DFT results

Task: estimate the PW91 result for tetragonal Co2FeMn (space group No. 123) (remark: doubtful: it includes the strain energy of another functional's geometry).
Answer: heat of formation -0.08 eV per atom

Task: estimate the DFT-PBE result for a sheet of NbWReS6 (+1.2% biaxial strain in its plane) (remark: doubtful).
Answer: orientationally averaged effective hole mass (harmonic average) 4.370 m_0

Task: estimate the MACE-MPA-0 (machine-learned potential) result for monoclinic diniobium pentoxide (space group No. 10) (remark: doubtful).
Answer: heat of formation -2.72 eV per atom
In the lab, it shows a formation enthalpy of -454 kcal/mol, or -2.812 eV/atom (high-temperature form, 298 K).

Task: estimate the PBEsol+D3(BJ) result for a nanosheet of Na2H6SnO6.
Answer: ionization potential (IP) 5.98 eV

Task: estimate the DFT-PBEsol result for Ag2HgSiTe4 (space group I-42m).
Answer: lowest optical phonon frequency at Γ (imaginary shown as negative) 23.21 cm^-1

Q: What does DFT-PBE give for trigonal ZnPb2S2Se (space group No. 156)?
A: The mean atomic volume is 25.5 Å3/atom.

Task: estimate the DFT-r2SCAN result for NiSi2 (space group Fm-3m).
Answer: average DOS within approximately ±0.2 eV of the Fermi level 0.271 states/eV per atom and mean Fermi velocity ⟨vF⟩ 6.647 10⁵ m/s

Q: What does DFT-PBEsol give for LiLaAg2 (space group P4/mmm)?
A: The lattice parameter along the a axis is 5.195 Å, the unit-cell parameter c is 3.308 Å, the crystal density is 6.724 g/cc, the mean nearest-neighbor separation is 3.080 Å, the shortest La–neighbor distance in the first coordination shell is 3.080 Å and the d_max from La to its first coordination shell is 3.674 Å.